monoclinic zirconium(IV) oxide, Ta-O pair (Ta<sub>Zr</sub>–O<sub>i</sub>), charge 0, spin 1/2, about C1 symmetry, nucleus: Zr with 8 O at 2.08 to 2.36 Å, 2.11 Å from the atom with the most spin | r²SCAN on HSE06 geometries (remark: this charge is never the stable one; the isotropic part lacks core polarization; in a test radical the isotropic part was over 25% off the all-electron value) | anisotropic component (A∥ − A<sub>iso</sub>)/2 of the ⁹¹Zr hyperfine tensor: 0.37 MHz